First-principles data

Sr₂Pd₃InSb₄ [P4̄m2, tetragonal] / r2SCAN+rVV10 / reflectance (450 nm): 41 % / reflectance (550 nm): 40 % / reflectance (633 nm): 42 % / reflectance (650 nm): 43 %
SrAgSBr [R3̄m, rhombohedral] / r2SCAN+rVV10 shifted to the HSE06 gap / refractive index at long wavelengths: 2.11 / electronic permittivity: 4.45 / refractive index at 589 nm: 2.21 / birefringence at long wavelengths: 0.022 / birefringence at 589 nm: 0.036 / Abbe number: 12
(O₂)Bi₂F₇ [C2/m, monoclinic] / r2SCAN+rVV10 / states at Fermi level with spin-orbit coupling: 0.46 per eV per atom
MgZrP₂ [R3̄m, rhombohedral] / r²SCAN / daylight through a 10 nm film: 44 % / width of hyperbolic range: 0.00 eV / mean interband ε2 from 800 to 2500 nm: 7.9
RbVF₄·2H₂O [C2/c, monoclinic] / r2SCAN+U / bulk over shear modulus: 2.32 / longitudinal sound speed: 3.66 km/s / transverse sound speed: 1.91 km/s / mean sound speed: 2.14 km/s / Debye temperature: 281 K / minimum lattice thermal conductivity: 0.81 W/(m K)
MoCuP₂ [P6₃/mmc, hexagonal] / r²SCAN / wavelength (dip in reflectance): 630 nm / reflectance (dip in reflectance): 45 %
La₂Au₃Al₆ [P6̄2m, hexagonal] / r²SCAN / plasma frequency: 3.53 eV / rms Fermi velocity: 4.23 ×10⁵ m/s / resistivity times mean free path: 18.9 ×10⁻¹⁶ Ω m² / lowest plasma frequency: 2.78 eV / highest plasma frequency: 4.68 eV / resistivity times mean free path along best axis: 9.58 ×10⁻¹⁶ Ω m²
ZrMn₅P₃ [P2₁/m, monoclinic] / r²SCAN / energy of formation: -0.77 eV per atom